{"compound": "pristine Al(111)", "system": "Cl atom (bonded to Al of the surface) of reacted SiHCl3 (split into Cl2HSi (on Al) and Cl (on Al)), 0.91 nm⁻² coverage", "method": "r2SCAN ΔSCF on r2SCAN+rVV10 geometries", "remark": "its lab check passed, but had no case like this; other products may be lower", "Cl 2p3/2 BE (vs. E_F, one-point calibration to experiment) [eV]": 198.15}
{"compound": "bare AlN(10-10)", "system": "Cl atom (in Cl4Si2; bonded to Si, and to Al of the surface; one of 2 alike) of reacted Si2Cl6 (split into Cl4Si2 (on Al and N) and 2 × Cl (on Al)), coverage 1.08 per nm²", "method": "r2SCAN ΔSCF on r2SCAN+rVV10 geometries", "remark": "its lab check passed, but had no case like this; other products may be lower", "Cl 2p3/2 core ionization energy (relative to the vacuum level of the surface with no adsorbate, calibrated using one experimental peak) [eV]": 205.53}
{"compound": "am-HfO2 with a surface OH concentration of 6.7 per nm²", "system": "Cl atom (bonded to In, and to Hf of the surface) of intact adsorbed InCl3, 0.84 nm⁻² coverage", "method": "r2SCAN ΔSCF on r2SCAN+rVV10 geometries", "remark": "its lab check passed, but had no case like this; one small patch, and a learned potential made the glass", "Cl 2p3/2 core ionization energy (relative to the vacuum level of the surface with no adsorbate, calibrated using one experimental peak) [eV]": 203.27}
{"compound": "SiO2(101) (α-cristobalite, OSiMe3: 2.4 nm⁻², OH: 2.4 nm⁻²)", "system": "Cl atom (in Cl2OS; bonded to S; Cl-S 2.06 Å) of reacted SOCl2 (turned into CH3Cl2OS (with CH3 from the slab, on Si)), 0.61 nm⁻² coverage", "method": "PBEsol ΔSCF on r2SCAN+rVV10 geometries", "remark": "its lab check passed, but had no case like this; one of several forms of this termination; other products may be lower; less sure, as electrons probably drifted into a level that the hole pulls down", "Cl 2p3/2 core ionization energy (relative to the vacuum level of the surface with no adsorbate, calibrated using one experimental peak) [eV]": 204.81}
{"compound": "am-InGaZnO4 with a surface OH concentration of 6.9 per nm²", "system": "Cl atom (in BCl; bonded to B) of the adsorbed product of the step O-H* + O-BCl2* → (O)2BCl* + HCl (earlier: BCl3 binds at O-H and loses Cl as HCl), 0.86 nm⁻² coverage", "method": "HSE06 ΔSCF on r2SCAN+rVV10 geometries", "remark": "its lab check passed, but had no case like this; one small patch, and a learned potential made the glass; the surface is metastable, as it has a lower form; the product may have lower forms", "Cl 2p3/2 core ionization energy (relative to the vacuum level of the surface with no adsorbate, calibrated using one experimental peak) [eV]": 204.08}
{"compound": "bare bixbyite Y2O3(111)", "system": "Cl atom (bonded to 3 Y of the surface) of reacted SiMe3Cl (split into C3H9Si (on O and Y) and Cl (on Y)), coverage 0.52 per nm²", "method": "PBEsol ΔSCF on r2SCAN+rVV10 geometries", "remark": "its lab check passed, but had no case like this; other products may be lower", "Cl 2p3/2 core ionization energy (relative to the vacuum level of the surface with no adsorbate, calibrated using one experimental peak) [eV]": 203.25}
{"compound": "bare Ir(111)", "system": "Cl atom (bonded to 3 Ir of the surface) of the adsorbed product of the step WCl5 → WCl4* + Cl*, coverage 0.98 per nm²", "method": "r2SCAN ΔSCF on r2SCAN+rVV10 geometries", "remark": "its lab check passed, but had no case like this; the product may have lower forms", "Cl 2p3/2 BE (vs. E_F, one-point calibration to experiment) [eV]": 198.63}
{"compound": "clean (-111) face of ZrO2 in the monoclinic phase", "system": "Cl atom (bonded to Si) of intact adsorbed SiH2Cl2, 0.75 nm⁻² coverage", "method": "PBEsol ΔSCF on r2SCAN+rVV10 geometries", "remark": "its lab check passed, but had no case like this; at best metastable, as a reacted form is lower", "Cl 2p3/2 core ionization energy (relative to the vacuum level of the surface with no adsorbate, calibrated using one experimental peak) [eV]": 203.39}